DFT results

a cluster of 6 Ir atoms on the bare monoclinic ZrO2(-111) surface (most stable three-dimensional or standing geometry) was studied in r²SCAN+rVV10 (remark: the program warned about an electronic state), where its shortest Ir-Ir distance within the cluster equals 2.39 Å, its shortest distance to a surface O atom equals 1.96 Å, its net Bader charge on the cluster equals -0.01 e, its net Hirshfeld spin moment on the cluster equals 1.9 μB and its adhesion energy against the free cluster frozen in this shape (positive if bound) equals 9.13 eV.